DFT results

Calculations on the (110) surface of GaRhO4 (I41md) (11.2 Å film) with GGA-PBEsol yield a density of states within about 0.2 eV of the Fermi level of 0.597 states/eV per atom. Calculations on Al-site Mn in L10 titanium aluminide (1 in 16) with r²SCAN+rVV10 yield a density of states within about 0.4 eV of the Fermi level of 0.784 states/eV per atom.